First-principles data

According to rev-vdW-DF2 with spin-orbit coupling, 3-layer MoSe<sub>2</sub> with AbA CaC AcA stacking (stacking notation starts at the bottom, capitals mark anions) (remark: not checked against measurements) has a share of the conduction band minimum on layer 2 from the bottom of 53 % and a share of the conduction band minimum on layer 3 from the bottom of 29 %. According to HSE06 on r2SCAN+rVV10 geometries, a stack of MoSe2, WSe2 and WSe2 (bottom to top) in AbA BcB AbA stacking (sites labeled bottom to top, uppercase for anions and lowercase for cations, strained to the same lattice parameter) (remark: not checked against measurements) has a share of the conduction band minimum on layer 2 from the bottom of 0.00 % and a share of the conduction band minimum on layer 3 from the bottom of 0.00 %.